{"formula": "Hf(CH3O)(MeCp)2(CH2) adsorbed on Si-terminated HfSi(210) (axes b < c < a)", "xc": "rev-vdW-DF2", "shortest bond from adsorbate Hf to surface Si [Å]": 2.84, "shortest bond from adsorbate Hf to surface Hf [Å]": 3.54, "shortest bond from adsorbate C to surface Si [Å]": 1.92, "shortest bond from adsorbate C to surface Hf [Å]": 2.62, "shortest bond from adsorbate H to surface Hf [Å]": 2.31, "shortest bond from adsorbate O to surface Hf [Å]": 2.12}